r2SCAN gives the (001) surface of Fe6CoPd5 in Immm (5.6 Å film) a net magnetization of 1.90 μB/atom.
HSE06 predicts that Fe₄ZrHf₃(110) surface in P4/mmm (4.4-Å-thick slab) has a net magnetization of 0.63 μB/atom.
LDA predicts that the (110) surface of K3ReH6 in Fm-3m (9.0 Å film) has a net magnetization of 0.07 μB/atom.
AM05 gives NbVO₄(001) surface in C2/m (12.5-Å-thick slab) a net magnetization of 0.33 μB/atom.
r2SCAN gives a (10-11) film of Mn3Sn2 (about 9 Å thick, with Si for the outermost Sn) (remark: doubtful: the result may owe much to the strain of another method's geometry) a net magnetization of 1.73 μB/atom.
BLYP gives a (110) film of Co3Pt2Al (about 8 Å thick ({110} on the underlying tetragonal axes), with Cu for the outermost Al) a net magnetization of 0.88 μB/atom.
HSE06 predicts that the (110) surface of Ni2Ge3O8 in C2/m (14.6 Å film) has a net magnetization of 0.31 μB/atom.
LDA gives the (110) surface of VMnRuCo in F-43m (8.2 Å film) (remark: doubtful) a net magnetization of 0.99 μB/atom.
LDA predicts that NiK₄O₄ in C2/m has a net magnetization of 0.22 μB/atom.
optPBE-vdW predicts that Fe₇Ta₆ in R-3m has a net magnetization of 0.69 μB/atom.
PBEsol gives HCoOCl(11-20) surface in P6₃mc (6.6-Å-thick slab) a net magnetization of 0.75 μB/atom.
BEEF-vdW predicts that Ni₆Au₅Mn in Pmm2 has a net magnetization of 0.49 μB/atom.